First-principles data

(100)-oriented CaCl3Rb surface in P4/mbm, film thickness 11.0 Å
functional: LDA
ionization energy: 7.25 eV

(110)-oriented Ir4NiY5 surface in P4/mmm, film thickness 7.1 Å
functional: HISS
remark: doubtful: it includes the strain energy of another functional's geometry
surface energy: 1.57 J/m²

Ru3PtGa4 in R-3m, (10-10) surface, 4.9 Å film
functional: r²SCAN+D3(BJ)
density of states within about 0.2 eV of the Fermi level: 0.860 states/eV per atom

Hf2TiInC in P2/m, Ga substituting for In, 1 in 6
functional: r²SCAN
density of states within about 0.4 eV of the Fermi level: 0.577 states/eV per atom

CsRbCd2P2 in P-3m1, Ge substituting for P, 1 in 8
functional: PBEsol
calculated gap between filled and empty levels: 0.000 eV

Br2SeSr2, Te substitutional on Br in a sheet, 1/14 substitution
functional: HSE03
calculated gap between filled and empty levels: 1.126 eV
net spin moment of the cell: 1 μB

(001)-oriented Ag3Au4In2 surface in C2/m, film thickness 8.4 Å
functional: PBEsol
density of states within about 0.2 eV of the Fermi level: 0.386 states/eV per atom

(010)-oriented AuIn4PdSr2 surface in Amm2, film thickness 9.1 Å
functional: MACE-MPA-0 (machine-learned potential)
surface energy: 0.68 J/m²

Hf2PdSi2 in Immm, As substitutional on Si, 1/16 substitution
functional: r²SCAN+SOC
substitution energy: 0.17 eV

Al5W in P6322, Li substitutional on W, 1/8 substitution
functional: r²SCAN
remark: doubtful
substitution energy: 1.72 eV

HfZrO3 in C2/m
functional: MACE-MPA-0 (machine-learned potential)
elastic Debye temperature: 361.4 K

(100)-oriented Cu2FePt surface in I-4m2, film thickness 5.5 Å
functional: r²SCAN+rVV10
calculated band gap: 0.00 eV

As2Cu2GeSiZr2 in P-4m2
functional: SOGGA
volume: 15.8 Å³ per atom

zinc-blende ZnSe in F-43m, Ni substituting for Zn, 6.25% Ni
functional: PBEsol
net spin moment of the cell: 2 μB
largest spin moment on one atom: 1.124 μB

CsK2Cr3Te6 in C2/m
functional: r²SCAN
remark: doubtful
electron effective mass: 0.32 electron masses

Br2Cl2Zr in P2/c
functional: r²SCAN+D3(BJ)
volume: 30.4 Å³ per atom